{"compound": "fluorite-type PtSn2", "space_group": "Fm-3m, #225", "system": "-1% biaxial strain in the (111) plane", "method": "HSE06 hybrid DFT", "density of states within about 0.2 eV of the Fermi level [states/eV per atom]": 0.273, "mean Fermi velocity [10⁵ m/s]": 10.39, "energy relative to the unstrained cell [meV/atom]": 2.156, "mean in-plane stress, positive in tension [GPa]": -1.438}
{"compound": "trigonal Ta5W", "space_group": "P-3m1, #164", "system": "at 4 GPa", "method": "rSCAN", "density of states within about 0.2 eV of the Fermi level [states/eV per atom]": 1.082}
{"compound": "HfNi6Al", "space_group": "P4/mmm", "system": "on the lattice of HfNi6Sn", "method": "HSE06 hybrid DFT", "density of states within about 0.2 eV of the Fermi level [states/eV per atom]": 0.562}
{"compound": "cubic As4CsRbV2", "space_group": "F-43m, #216", "method": "HSE12s", "density of states within about 0.2 eV of the Fermi level [states/eV per atom]": 0.452}